formula  case  theory  remark  solute segregation energy, referenced to a substitutional site in bulk Cu (negative values favour segregation) [eV]
S at the Σ7 (321)[-111] symmetric tilt grain boundary in fcc Cu  substituting for Cu 0.5 Å from the boundary plane, one solute atom per 0.96 nm²  r2SCAN  this method missed its lab check  -0.57